Simulation summary

Task: estimate the r²SCAN+rVV10 result for the reaction O-H* + TiBr4 → O-TiBr3* + HBr (first ligand exchange) on hydroxylated Al$_2$O$_3$(0001) of the α phase, with 15.3 bridging OH groups per nm² (1.37 nm² supercell).
Answer: length of the newly formed Ti–O bond in the product 1.82 Å